Simulation summary

With r²SCAN+U, we obtain for Mg2Ta2VO8 in C2/c a density of states effective mass for electrons of 8.4 m_0, an effective density of states at the conduction band edge at room temperature of 6.1e+20 cm^-3, an energy of the next same-spin conduction band above the lowest conduction band of 0.00 eV, a mh* of 14 m_0, a density of states effective mass of holes of 16 m_0 and an effective DOS Nv (T = 300 K) of 1.6e+21 cm^-3.
Calculations on LaNiZnN in P4/nmm, #129 with r²SCAN yield an orbital-resolved DOS at EF for La 5d (eV⁻¹ per La atom) of 0.16, an orbital-resolved DOS at EF for La 4f (eV⁻¹ per La atom) of 0.027, an orbital-resolved DOS at EF for Ni 3d (eV⁻¹ per Ni atom) of 0.27, an orbital-resolved DOS at EF for Zn 3d (eV⁻¹ per Zn atom) of 0.007 and an orbital-resolved DOS at EF for N 2p (eV⁻¹ per N atom) of 0.088.
Calculations on BaAg9Zn3 in C2/m, #12 with r²SCAN yield an elastic stiffness constant C46 of 0.3 GPa.
With r²SCAN, we obtain for HfNi12Zn2Ga in P4/mmm, #123 a modulus of elasticity in shear of 87.4 GPa, an elastic modulus (E) of 228 GPa, a Poisson's ratio of 0.31, a D_calc of 9.83 g/cm³, a modulus of hydrostatic compression of 196 GPa and a universal anisotropy index A^U of 1.1.
With r²SCAN, we obtain for BaMg6 in Pnma, #62 a Fermi-level density of states of 0.45 per eV per atom.
Calculations on La6NiIr2 in P2_1/c, #14 with r²SCAN yield a density of states at the Fermi energy including spin-orbit interaction of 1.02 per eV per atom and a cohesive energy with SOC of 4.98 eV/atom.
Calculations on Zn4Mn5Te3O18 in C2/c, #15 with r²SCAN+U shifted to the HSE06 gap yield a n at 589 nm along the indicatrix axis 8° from the crystallographic c axis of 2.01, a refractive index at 589 nm nearly normal to the bc plane of 2.04 and a refractive index at 589 nm for light polarized along b of 2.06.
With r²SCAN + spin-orbit coupling, we obtain for Cs2RbMgI5 in Immm, #71 a VB spin splitting of 0.00 meV, a spin-splitting parameter α of the valence band of 0.00 eV Å, a conduction-band spin splitting of 0.00 meV and a conduction-band spin-splitting coefficient α of 0.00 eV Å.
Calculations on CrAu8In2 in Immm with r²SCAN yield an E_f of -0.10 eV/atom.
With r²SCAN, we obtain for CoAs2 in Pnnm an average QTAIM charge of Co of 0.15 e and an average QTAIM charge of As of -0.08 e.
With r²SCAN+rVV10, we obtain for CsTlB2I8 in R-3, #148 an average volume per atom of 39.1 Å³ per atom.
Calculations on Bi24V2O41 in P222 with r²SCAN yield an O 2p orbital occupancy per atom of 5.0 and an occupied O 2p band centre relative to the VBM of -3.06 eV.
With r²SCAN, we obtain for Pr2Mo4O15 in P-1, #2 a bulk modulus of 54 GPa.
Calculations on SrLaAgS3 in P2_1/m, #11 with r²SCAN+rVV10 yield a principal component of the electric field gradient at the silver site of 3.83 ×10²¹ V/m², a ηQ(Ag) of 0.01, a principal component of the electric field gradient at the strontium site of 2.62 ×10²¹ V/m², a ηQ(Sr) of 0.33, an abs(CQ) for Sr of 19.3 MHz and a frequency of the uppermost Sr NQR line of 3.19 MHz.
With r²SCAN+rVV10, we obtain for La8Ge3PTe4 in R-3m a theoretical band-gap energy (incl. SOC) of 0.00 eV.
Calculations on CuPtTaO6 in P4_2nm, #102 with HSE yield a theoretical electronic band gap of 1.48 eV.